formula, system, method, remark, "change in n-type Schottky barrier height, ΔSBH_n (positive with rising EWF) [eV]"
O interstitial in an electrode/dielectric/electrode stack of (001)-oriented monoclinic HfO2 between TiN(111), "0.9 Å from the terminating plane of the electrode at interface 1, density per area 6.3×10¹³ cm⁻²", LAK, one site in one model; only its sign was checked against measurements, 0.04
Si on Hf's site in a stack of amorphous HfO2 between TaN(001) electrodes with 4.8 more O per nm², "3.0 Å from the outermost atomic plane of the electrode at interface 1, coordinated by 1 N and 6 O, 8.0×10¹³ cm⁻²", PBEsol, one site in one model; includes a wider rearrangement of the stack; another form of the defect shifts it differently; only its sign was checked against measurements, -0.10
Mg substituting for Hf in an orthorhombic Hf0.5Zr0.5O2 capacitor with TiN(111) electrodes and 5.6 additional O atoms per nm², "z = 3.0 Å from the electrode's outer plane, interface 1, 7 O coordination, 6.3×10¹³ cm⁻²", r²SCAN, one site in one model; the oxide holds a little charge at the Fermi level; only its sign was checked against measurements, 0.25
Ti vacancy in a stack of amorphous HfO2 between Ti3AlC(001) electrodes, "7.2×10¹³ cm⁻² in the electrode's outermost atomic plane at interface 1, on a site with bonds to 4 Al, 1 C and 1 O", LAK, one site in one model; includes a wider rearrangement of the stack; only its sign was checked against measurements, 0.15